Simulation summary

Calculations on the (010) surface of AuCoS2 (space group P2/c, #13) (9.9 Å slab) with PBEsol yield an electron work function of 5.07 eV.